DFT results

- gas-phase ion-pair formation e⁻ + Cu(acac)(NCMe) → Cu(acac)⁻ + MeCN⁺ + e⁻, NCMe: acetonitrile, acac: acetylacetonato: ωB97M-V//ωB97X-D3(BJ) (remark: not checked against measurements) thermodynamic threshold energy at 0 K 12.66 eV
- 1.3×10²¹ cm⁻³ Ge-doped SiC (polytype 4H, P63mc, C-site dopant fraction 2.78%), periodic supercell, dopant charge state q = 0, k site next to 4 Si, undoped r2SCAN cell parameters, site point group 3m, SOC not included: LAK on r2SCAN geometries (remark: not checked against measurements; another form is close in energy, and other methods may prefer it; the valence band edge is ill-defined) computed mean energy of the second-lowest impurity band in the gap (above the valence band edge) 0.49 eV, computed bottom of the second-lowest impurity band in the gap (above the valence band edge) 0.17 eV, computed top of the second-lowest impurity band in the gap (above the valence band edge) 0.72 eV, filling of the second-lowest impurity band in the gap 100 %, share on Ge of the second-lowest impurity band in the gap 27 %, share on Ge's neighbors of the second-lowest impurity band in the gap 19 %